Computed values

Calculations on ScMnPt2 [P4/mmm] with DFT-r2SCAN yield a shear modulus of 70.7 GPa, a Young's modulus of 185 GPa, a Poisson ratio of 0.31, a density of 12.8 g/cm³, a hydrostatic bulk modulus of 163 GPa and a universal anisotropy index of 0.40.